Simulation summary

Formula; Symmetry; Method; Formation energy [eV per atom]; experimental value
UEr4C4; #87; r2SCAN; -0.48; -
Sn10Lu11; #139; r2SCAN; -0.70; -
spinel MgYb2S4; -; r2SCAN; -1.91; -
barium zinc oxysulfide; #63; r2SCAN; -2.05; -
NaCs3S2; #11; r2SCAN+rVV10; -1.28; -
GaY3O; #63; r2SCAN; -1.58; -
V10Mg9O24; #2; r2SCAN+U; -2.68; -
Ti3Zn2Al2; I4/mmm; r2SCAN; -0.35; -
Al3AgY3; #12; r2SCAN; -0.46; -
W2ZnCuO8; #2; r2SCAN+U; -1.91; -
Ga3CuAs2Se2; #115; r2SCANh; -0.55; -
Sn2Zn2Sb3P; #5; r2SCAN; -0.13; -
barium aluminum borate difluoride; #190; r2SCANh; -3.48; -
PtScSi2; #62; r2SCAN; -0.90; -
PtIr3; #166; vdW-DF3-opt2; 0.02; -
T2-Al2MgC2; -; r2SCAN+rVV10; -0.20; -
Heusler AlVFe2; -; r2SCAN; -0.26; -
V4Mn3Cs3O16; #2; r2SCAN+U; -2.33; -
ZrSc2O5; #63; r2SCAN; -3.79; -
V3AsN; Cmcm; r2SCAN; -0.86; -
distrontium nitride; #166; r2SCAN+rVV10; -0.72; -
Fe4ErGe2; #58; r2SCAN; -0.30; -
langasite-type calcium niobium gallium silicate; -; HSE06; -2.73; -
half-Heusler titanium nickel stannide; -; r2SCAN+rVV10; -0.60; -
tetragonal lithium metaborate; -; HSE06; -2.49; LiBO2 (P21/c): formation enthalpy = -246.7 kcal/mol (298 K)
Mn2Ni; Pnma; r2SCAN; -0.15; -
Sc6Sb5S; #12; r2SCAN; -1.26; -
Ga3Hf2Sc; #44; r2SCAN; -0.61; -
Ga3ZrY; #63; r2SCAN; -0.73; -
Sn3Te2Se; #164; r2SCAN; -0.30; -
CaSc2O4; Pnma; r2SCAN; -3.70; -
actinium mononitride; #186; r2SCAN+rVV10; -1.33; -